cesium cerium yttrium sulfide (Cs4Ce3YS8) [No. 166] | r2SCAN+rVV10 | magnetization M: 0.06 Bohr magnetons per atom
barium gold nitride (BaAuN) [No. 12] | r2SCAN+rVV10 | magnetization M: 0.00 Bohr magnetons per atom
Y-Zn-Ga compound Y3Zn2Ga [No. 123] | DFT (r2SCAN) | magnetization M: 0.00 Bohr magnetons per atom
sodium iron bromide (Na3Fe2Br8) [No. 12] | r2SCAN+U+rVV10 | magnetization M: 0.69 Bohr magnetons per atom
cesium silver plutonium chloride (CsAgPuCl6) [No. 163] | r2SCAN+U | magnetization M: 0.44 Bohr magnetons per atom
MgMn4Rh5 [P4/mmm] | DFT (r2SCAN) | magnetization M: 0.00 Bohr magnetons per atom
Co-Zn-Ga compound Co2ZnGa2 [No. 127] | DFT (r2SCAN) | magnetization M: 0.35 Bohr magnetons per atom
thallium lead neptunium chloride (TlPb2NpCl8) [No. 10] | r2SCAN+U | magnetization M: 0.33 Bohr magnetons per atom
K2BiCu3F12 [C2/m] | r2SCAN+U | magnetization M: 0.00 Bohr magnetons per atom
Ni-Pd-Pt-Cu compound NiPdPtCu [No. 119] | DFT (r2SCAN) | magnetization M: 0.39 Bohr magnetons per atom
Mn2S3O12 [No. 15] | r2SCAN+U | magnetization M: 0.47 Bohr magnetons per atom
La-Mn-Co compound La2MnCo3 [No. 63] | DFT (r2SCAN) | magnetization M: 0.00 Bohr magnetons per atom
manganese copper germanide (Mn2CuGe) [No. 123] | DFT (r2SCAN) | magnetization M: 0.00 Bohr magnetons per atom
Rh2O3(II)-type Cr2O3 | r2SCAN+U | magnetization M: 0.00 Bohr magnetons per atom
Sc-Hf-Ga compound ScHfGa2 [No. 123] | DFT (r2SCAN) | magnetization M: 0.10 Bohr magnetons per atom
Ti-Zn-In compound Ti9ZnIn2 [No. 123] | DFT (r2SCAN) | magnetization M: 1.09 Bohr magnetons per atom